Calculated properties

- W in place of one Si atom in the top plane of the Ni/Si-terminated NiSi(111) surface, axes b < a < c: RPBE on rescaled rev-vdW-DF2 geometries (remark: the same calculation in rev-vdW-DF2 missed its lab check on pure metals; a whole plane shifted sideways, so it may depend on the slab's size) substitutional energy of W at the Si site (μ_W and μ_Si from the pure solids) 2.67 eV, energy of the impurity at this site relative to the same kind of site 4.9 Å deep (negative means more stable here) -0.19 eV
- one silver atom replacing silicon in the outermost plane of the silicon-terminated (111) face of TiSi₂ in the C54 structure, indexed with a < b < c, Ag off-site after relaxation: RPBE on rescaled rev-vdW-DF2 geometries (remark: the same calculation in rev-vdW-DF2 missed its lab check on pure metals; the clean surface is partly reconstructed) substitutional energy of Ag at the Si site (μ_Ag and μ_Si from the pure solids) 0.56 eV, energy of the impurity at this site relative to the same kind of site 4.4 Å deep (negative means more stable here) -1.38 eV
- S in place of one Ru atom in the top plane of the Ru(0001) surface: RPBE on rescaled rev-vdW-DF2 geometries (remark: the same calculation in rev-vdW-DF2 missed its lab check on pure metals) energy to replace one ruthenium atom with sulfur, using gaseous H₂S minus H₂ as the source and solid ruthenium as the sink -0.12 eV, energy of the impurity at this site relative to the same kind of site 4.2 Å deep (negative means more stable here) -2.46 eV
- Mo in place of one Si atom 2.7 Å below the Si-terminated hexagonal MoSi2(10-11) surface: rev-vdW-DF2 (remark: this method missed its lab check on pure metals) substitutional energy of Mo at the Si site (μ_Mo and μ_Si from the pure solids) 1.73 eV, energy of the impurity at this site relative to the same kind of site 4.5 Å deep (negative means more stable here) -0.53 eV